* atomic nitrogen on the cobalt (0001) surface with all fcc hollow sites occupied by hydrogen, adsorbate density 1.19 nm^-2: RPBE (remark: at best metastable, as a reacted form is lower in r2SCAN+rVV10) d_min(N_ads-Co_surf) 1.79 Å